r2SCAN meta-GGA run on trigonal Ca₂PH (space group #164) finished: atomic volume = 24.0 Å3/atom